Computed values

Calculations on ZrSi₂ by thermal ALD from ZrF₄ (first pulse), SiHCl₃ (second pulse) and H₂ (third pulse) on the Si-terminated ZrSi₂(021) surface (axes c < a < b) (doses: 10 Pa for 2 s then 100 Pa for 10 s then 100 Pa for 10 s, with 5 s purges) with a mean-field microkinetic model on r2SCAN+rVV10//rev-vdW-DF2 (worse than guessing on published processes) (remark: this model missed its lab check; some by-products' volatility is assumed; saturation is unsure, as dense layers rebuild the surface; no growth of ZrSi2, with solid ZrCl3 favoured; that may be false, as this functional puts deposition too far uphill; not yet steady) yield a net Si atom uptake per ALD cycle at 300 °C of 0.0075 atoms/nm² and a net Zr atom uptake per ALD cycle at 300 °C of 0.0075 atoms/nm².